DFT results

Q: What does r2SCAN give for La2MgMoO6 in P21/c, monoclinic?
A: The total magnetic moment per atom is 0.00 μ_B/atom.

Task: estimate the r2SCAN result for monoclinic GaAlO3.
Answer: bulk modulus B 193 GPa

Q: What does r2SCAN give for MnNb15O11 in P4/mmm?
A: The ρ_calc is 7.35 g cm⁻³, the decomposition energy (negative if stable) is 73 meV atom⁻¹, the cohesive energy of the solid is 6.59 eV per atom and the D(EF) is 0.43 per eV per atom.

Q: What does r2SCAN give for Ta2MoN in P4/nmm, tetragonal?
A: The V/N is 13.7 A^3/atom.

Task: estimate the r2SCAN result for GeRuO4 in P21/m, monoclinic.
Answer: largest atomic magnetic moment 0.98 μ_B and magnetisation μ0M 0.00 T

Q: What does r2SCAN give for LiVTe2 in C2/m, monoclinic?
A: The bulk modulus B is 42 GPa.

Task: estimate the the learned potential PET-MAD, at its own relaxed structure and not DFT's result for Sr3Nb3N7 in P4mm, tetragonal.
Answer: equilibrium volume predicted by a machine-learned interatomic potential 16.00 A^3/atom, MLIP formation energy (MLIP-relaxed structures) -1.217 eV per atom and energy relative to competing phases from a machine-learning potential at its own optimized geometries 13 meV atom⁻¹

Q: What does r2SCAN+U with spin-orbit coupling give for Fe2O(O2)2 in Imm2?
A: The canting angle is 0.15 degrees and the weak ferromagnetic moment per magnetic atom is 0.014 μ_B.

Q: What does r2SCAN+U give for MnSO3 in R-3, rhombohedral?
A: The ρ_calc is 3.46 g cm⁻³ and the decomposition energy (negative if stable) is 89 meV atom⁻¹.
Experimentally, MnSO3 (phase not stated) has a density of 4 g/cm³ (298 K).

Task: estimate the PBEsol+DMFT at 600 K, paramagnetic result for Hf2VO6 in P42/mnm (double counting: following, bands: pbesol, kelvin: 600).
Answer: DMFT band gap in the paramagnetic phase 0.6 eV, maximum persistent local moment μ_loc (one Cartesian component, paramagnetic DMFT) 1.00 μ_B and largest single-axis instantaneous local moment from dynamical mean-field theory 1.52 μ_B

Task: estimate the r2SCAN result for CuWO3 in Cmmm, orthorhombic.
Answer: ρ_calc 7.49 g cm⁻³, decomposition energy (negative if stable) 99 meV atom⁻¹, cohesive energy of the solid 5.83 eV per atom and D(EF) 0.22 per eV per atom

Q: What does r2SCAN+U give for KBa5Fe7O16 in I-4, tetragonal?
A: The total magnetic moment per atom is 0.17 μ_B/atom.